{"compound": "Ti2GaAl4Si", "space_group": "Cmmm", "method": "DFT (PBEsol)", "cell volume per atom [A^3/atom]": 15.1}
{"compound": "orthorhombic RaCoAl4", "space_group": "#51", "method": "DFT (r2SCAN)", "cell volume per atom [A^3/atom]": 21.5}
{"compound": "hexagonal CsZr2N3", "space_group": "#187", "method": "DFT (r2SCAN)", "cell volume per atom [A^3/atom]": 15.8}
{"compound": "monoclinic Al15Ti8O36(AsO4)", "space_group": "#6", "method": "hybrid DFT (HSE06)", "cell volume per atom [A^3/atom]": 10.3}
{"compound": "triclinic Ti4V4Re2O25", "space_group": "#2", "method": "r2SCAN+rVV10", "cell volume per atom [A^3/atom]": 15.2}
{"compound": "hexagonal Sc6RuTe2", "space_group": "#189", "method": "r2SCAN+rVV10", "cell volume per atom [A^3/atom]": 21.8}
{"compound": "Sc2Ti6N7", "space_group": "Fm-3m", "method": "DFT (r2SCAN)", "cell volume per atom [A^3/atom]": 10.6}
{"compound": "tetragonal Ba8Ti6O19(O2)", "space_group": "#129", "method": "r2SCAN+U+rVV10", "cell volume per atom [A^3/atom]": 13.6}
{"compound": "hexagonal Zr3CN2", "space_group": "#194", "method": "DFT (r2SCAN)", "cell volume per atom [A^3/atom]": 12.4}
{"compound": "rhombohedral Pd3Te2", "space_group": "#155", "method": "DFT (LDA)", "cell volume per atom [A^3/atom]": 20.2}
{"compound": "GeV2MoO10", "space_group": "P4/n", "method": "r2SCAN+U", "cell volume per atom [A^3/atom]": 12.6}
{"compound": "monoclinic Sc4V7C9", "space_group": "#8", "method": "DFT (r2SCAN)", "cell volume per atom [A^3/atom]": 11.0}
{"compound": "tetragonal La2Sc2Sn2O", "space_group": "#139", "method": "DFT (r2SCAN)", "cell volume per atom [A^3/atom]": 24.4}
{"compound": "hexagonal GaAlTe2", "space_group": "#186", "method": "r2SCAN+rVV10", "cell volume per atom [A^3/atom]": 30.8}
{"compound": "triclinic KAg23Ni7AuF48", "space_group": "#2", "method": "r2SCAN+U", "cell volume per atom [A^3/atom]": 13.7}
{"compound": "tetragonal FrLi3Al8Sb4Te8", "space_group": "#119", "method": "r2SCAN+D4", "cell volume per atom [A^3/atom]": 30.8}